Computed values

Calculations on gaseous TaCl4(SMe) with PBE0-D3(BJ) yield a minimum Ta-Cl distance from the central atom to a ligand of 2.274 Å, a d_max(Ta-Cl), center to ligand of 2.308 Å, a central-atom-to-ligand Ta-S distance of 2.342 Å, an IAO charge on the central Ta of 1.23 e and a net atomic charge of the central tantalum atom by Bader partitioning of 2.50 e. Calculations on gaseous TaCl5(SMe2) with PBE0-D3(BJ) yield a minimum Ta-Cl distance from the central atom to a ligand of 2.266 Å, a d_max(Ta-Cl), center to ligand of 2.339 Å, a central-atom-to-ligand Ta-S distance of 2.734 Å, an IAO charge on the central Ta of 1.25 e and a net atomic charge of the central tantalum atom by Bader partitioning of 2.62 e. With ωB97X-D3(BJ), we obtain for gaseous TaCl4(O2CH)⁺ (doublet, cation of: tetrachloro(formato)tantalum) a minimum center–ligand bond length r(Ta–Cl) of 2.216 Å, a longest Ta(center)–Cl(ligand) distance of 2.463 Å, a minimum center–ligand bond length r(Ta–O) of 2.044 Å, a longest Ta(center)–O(ligand) distance of 2.172 Å, a minimum bond angle θ(Cl–Ta–Cl) of 64 ° and a largest Cl–Ta–Cl bond angle of 157 °. With ωB97X-D3(BJ), we obtain for gaseous TaCl5(PMe3) (name: pentachloro(trimethylphosphine)tantalum) a minimum center–ligand bond length r(Ta–Cl) of 2.291 Å, a longest Ta(center)–Cl(ligand) distance of 2.342 Å, a R_Ta–P of 2.656 Å, a minimum bond angle θ(Cl–Ta–Cl) of 88 °, a largest Cl–Ta–Cl bond angle of 165 ° and a smallest Cl–Ta–P bond angle of 79 °.